orthorhombic intermetallic Mn5Co6Al (space group Cmmm, no. 65), (100) surface plane by r²SCAN -> surface energy 2.41 J/m²
rhombohedral Sm2C3N6 (space group R-3c, no. 167) by HSE06 (remark: 4f moments left out) -> net moment 0.00 μB per atom
Li2CaSiS4 (space group I-42m) by r²SCAN -> net moment 0.00 μB per atom
tetragonal intermetallic Fe2Pt (space group I4/mmm, no. 139), (103) surface plane by r²SCAN -> surface energy 1.87 J/m²
tetragonal BaZrN2 (barium zirconium nitride) (space group P4/nmm, no. 129), start: r²SCAN, carriers: electrons by G0W0 from r2SCAN, with spin-orbit coupling where it matters, at 300 K -> density-of-states mass of the electrons by G0W0 0.67 mₑ
monoclinic Al2Ge2O7 (space group C2/c, no. 15) by HSE06 -> calculated band gap 5.62 eV
HgZn3Te4 (space group Pmn21) by r2SCAN+rVV10 -> density 6.36 g/cm³, energy above competing phases 9 meV/atom, cohesive energy 2.41 eV/atom
rhombohedral TiVO3 (titanium vanadium oxide) (space group R3c, no. 161) by r²SCAN -> net moment 0.00 μB per atom